DFT results

ωB97X-D3(BJ) predicts that gaseous Nb(OH)2⁻ (triplet, anion of: dihydroxoniobium) has a Nb–O interatomic distance (central atom to ligand) of 1.921 Å and a θ_O-Nb-O of 179 degrees.